Simulation summary

We ran detailed balance with unit sticking on RPBE//rev-vdW-DF2 on adsorbed Al(CH₃)₂Br on Al-terminated Al₃Ta(110) (remark: the same calculation in rev-vdW-DF2 missed its lab check on binding energies) and found that its base-10 logarithm of the desorption rate constant in s⁻¹ at 200 °C is 11.9, its base-10 logarithm of the desorption rate constant in s⁻¹ at 300 °C is 12.9 and its base-10 logarithm of the desorption rate constant in s⁻¹ at 400 °C is 13.6.
We ran r2SCAN on a (011̄2) slab of Al₂O₃ (R3̄c, no. 167) (corundum structure, 17.4 Å thick slab, O-terminated on both sides, relaxed (1×1) surface cell, cleaved between atomic planes 1.35 Å apart, Al atom 1.68 Å below the topmost atom) and found that its atomic displacement along the outward surface normal from the bulk-truncated position is 0.05 Å, its displacement parallel to the surface from the ideal bulk site is 0.02 Å, its q_Bader is 2.51 e and its d_min(Al-O) is 1.873 Å.
When an O atom (neighbours Zn at 1.90 Å (which has 3 O), Zn at 1.94 Å (4 O), Zn at 2.00 Å (4 O), In at 2.26 Å (5 O); 2.7 Å from the defect) at an O vacancy holding two H (charge +1; as two H on metals; the missing O was bonded to 4 Zn; nearest metals Zn at 1.8 Å, Zn at 1.9 Å, Zn at 2.3 Å, Zn at 2.4 Å and Zn at 3.1 Å) in amorphous indium zinc oxide with an atomic In:Zn ratio of 1:5 is calculated with r2SCAN (remark: a learned potential made the glass; the structure isn't a minimum in HSE06; this form is never the stable one in HSE06), the atomic s spin population ρs in the PAW sphere is 0.001 electrons and the p spin population ρp inside the atom's PAW sphere is 0.066 electrons.
When the gas-phase abstraction Co(tmeda)Cl2 + H → Co(CH3N(CH3)CH2CHN(CH3)CH3)Cl2 + H2 (tmeda: tetramethylethylenediamine) is calculated with ωB97M-V//ωB97X-D3(BJ) (remark: spin-contaminated), the transmission coefficient κ (Eckart tunneling, highest TS, 100 °C) is 2.2, the transmission coefficient κ (Eckart tunneling, highest TS, 200 °C) is 1.6, the transmission coefficient κ (Eckart tunneling, highest TS, 300 °C) is 1.4 and the transmission coefficient κ (Eckart tunneling, highest TS, 400 °C) is 1.3.